{"formula": "O segregated at the Σ3 (111)[11̄0] symmetric tilt grain boundary in fcc Cu", "case": "areal solute density 1/0.66 nm⁻²", "xc": "DFT-r2SCAN", "remark": "only its sign was checked against measurements", "Rice-Wang change in cleavage work per impurity atom (negative when embrittling), impurity at its minimum-energy site on either cleaved surface [eV]": -1.79, "segregation-induced change in ideal work of fracture per unit area, solute at its most stable site on either fracture surface [J/m^2]": -0.43}